{"compound": "RuYP", "space_group": "Pnma, #62", "method": "DFT-r2SCAN", "majority-minus-minority spin polarisation of the current [%]": 0.0}
{"compound": "Zn2Y", "space_group": "Imma, #74", "method": "DFT-r2SCAN", "majority-minus-minority spin polarisation of the current [%]": 0.0, "smallest principal plasma frequency [eV]": 3.73, "largest plasma energy ħω_p along any direction [eV]": 4.73, "ρλ product [10⁻¹⁶ Ω m²]": 15.4, "ρλ along the best axis [10⁻¹⁶ Ω m²]": 13.0, "resistivity–mean free path product along the least favorable axis [10⁻¹⁶ Ω m²]": 17.7}
{"compound": "Mo2GaC MAX phase", "space_group": "P63/mmc", "method": "DFT-r2SCAN", "majority-minus-minority spin polarisation of the current [%]": 0.0, "smallest principal plasma frequency [eV]": 3.82, "largest plasma energy ħω_p along any direction [eV]": 5.85, "ρλ product [10⁻¹⁶ Ω m²]": 9.3, "ρλ along the best axis [10⁻¹⁶ Ω m²]": 7.7, "resistivity–mean free path product along the least favorable axis [10⁻¹⁶ Ω m²]": 16.2}
{"compound": "TiNi3P2", "space_group": "Pmn21", "method": "DFT-PBEsol", "majority-minus-minority spin polarisation of the current [%]": 0.0}
{"compound": "Be12Hf", "space_group": "I4/mmm, #139", "method": "DFT-r2SCAN", "majority-minus-minority spin polarisation of the current [%]": 0.0, "smallest principal plasma frequency [eV]": 4.65, "largest plasma energy ħω_p along any direction [eV]": 6.79, "ρλ product [10⁻¹⁶ Ω m²]": 12.9, "ρλ product along the best axis [10⁻¹⁶ Ω m²]": 8.4, "resistivity–mean free path product along the least favorable axis [10⁻¹⁶ Ω m²]": 17.4}
{"compound": "Ta2Ni3Pt3", "space_group": "P21/m", "method": "DFT-r2SCAN", "majority-minus-minority spin polarisation of the current [%]": 0.0, "smallest principal plasma frequency [eV]": 1.98, "largest plasma energy ħω_p along any direction [eV]": 3.02, "ρλ product [10⁻¹⁶ Ω m²]": 23.8, "ρλ along the best axis [10⁻¹⁶ Ω m²]": 17.6, "resistivity–mean free path product along the least favorable axis [10⁻¹⁶ Ω m²]": 37.6}
{"compound": "Al2Cu3Re", "space_group": "P4/nmm, #129", "method": "r2SCAN+rVV10", "majority-minus-minority spin polarisation of the current [%]": 0.0, "rms group velocity of electrons at the Fermi energy [10⁵ m/s]": 7.13, "smallest principal plasma frequency [eV]": 1.78, "ρλ product [10⁻¹⁶ Ω m²]": 13.6, "ρλ along the best axis [10⁻¹⁶ Ω m²]": 9.6, "resistivity–mean free path product along the least favorable axis [10⁻¹⁶ Ω m²]": 83.0}
{"compound": "Rh2MoB2", "space_group": "P31, #144", "method": "DFT-r2SCAN", "majority-minus-minority spin polarisation of the current [%]": 0.0, "smallest principal plasma frequency [eV]": 1.56, "largest plasma energy ħω_p along any direction [eV]": 1.59, "ρλ product [10⁻¹⁶ Ω m²]": 30.7, "ρλ along the best axis [10⁻¹⁶ Ω m²]": 30.7, "resistivity–mean free path product along the least favorable axis [10⁻¹⁶ Ω m²]": 30.8}
{"compound": "PaGeSb", "space_group": "P4/nmm, #129", "method": "DFT-r2SCAN", "majority-minus-minority spin polarisation of the current [%]": 0.0, "smallest principal plasma frequency [eV]": 2.35, "largest plasma energy ħω_p along any direction [eV]": 3.92, "ρλ product [10⁻¹⁶ Ω m²]": 21.0, "ρλ along the best axis [10⁻¹⁶ Ω m²]": 16.8, "resistivity–mean free path product along the least favorable axis [10⁻¹⁶ Ω m²]": 42.5}
{"compound": "Li3Zn2Si2", "space_group": "P3m1", "method": "r2SCAN+rVV10", "majority-minus-minority spin polarisation of the current [%]": 0.0, "rms group velocity of electrons at the Fermi energy [10⁵ m/s]": 6.58, "smallest principal plasma frequency [eV]": 0.99, "ρλ product [10⁻¹⁶ Ω m²]": 21.1, "ρλ along the best axis [10⁻¹⁶ Ω m²]": 15.0, "resistivity–mean free path product along the least favorable axis [10⁻¹⁶ Ω m²]": 117.5}
{"compound": "AuBaGe", "space_group": "P63/mmc, #194", "method": "r2SCAN+rVV10", "majority-minus-minority spin polarisation of the current [%]": -6, "rms group velocity of electrons at the Fermi energy [10⁵ m/s]": 5.14, "smallest principal plasma frequency [eV]": 1.68, "ρλ product [10⁻¹⁶ Ω m²]": 16.0, "ρλ along the best axis [10⁻¹⁶ Ω m²]": 11.7, "resistivity–mean free path product along the least favorable axis [10⁻¹⁶ Ω m²]": 58.6}
{"compound": "Ta2GeC", "space_group": "P63/mmc, #194", "method": "DFT-r2SCAN", "majority-minus-minority spin polarisation of the current [%]": 0.0, "smallest principal plasma frequency [eV]": 4.53, "largest plasma energy ħω_p along any direction [eV]": 5.15, "ρλ product [10⁻¹⁶ Ω m²]": 15.1, "ρλ along the best axis [10⁻¹⁶ Ω m²]": 13.0, "resistivity–mean free path product along the least favorable axis [10⁻¹⁶ Ω m²]": 16.5}